crystal	case	functional	remark	result
amorphous oxide with a metal composition of In:Ga:Zn = 1:1:4	O atom (bonded to 1 In, 1 Ga and 2 Zn; 3.19 Å from the defect) at interstitial H (charge -1; as H on metal; nearest metals Zn at 1.7 Å, Zn at 1.7 Å, In at 2.8 Å, Ga at 3.0 Å and Zn at 3.4 Å)	LAK on r²SCAN geometries	such values missed their lab check; a learned potential made the glass; usually not the lowest form at this charge	quadrupole coupling C_Q of ¹⁷O 3.01 MHz
α-quartz SiO2(0001) at a coverage of 9.7 F nm⁻²	etch step (*O)SiF3 + HCl(g) → *OH + SiClF3(g) (HCl breaking the last Si-O back bond; once the site has reacted with 1 HF), simulation cell of 1.44 nm²	transition-state theory on rev-vdW-DF2//r²SCAN+rVV10	r2SCAN+rVV10 missed its lab check on barriers; a higher saddle may lie on the way	log10 of the rate of crossing the barrier in s⁻¹ (from the gas at 1 Torr, per free site, 25 °C) -21.2; log10 of the rate of crossing the barrier in s⁻¹ (from the gas at 1 Torr, per free site, 250 °C) -11.4; log10 of the rate of crossing the barrier in s⁻¹ (from the gas at 1 Torr, per free site, 600 °C) -6.0; log10 of the rate constant of crossing the barrier in s⁻¹ (from the adsorbed state, 25 °C) -14.8; log10 of the rate constant of crossing the barrier in s⁻¹ (from the adsorbed state, 250 °C) -4.1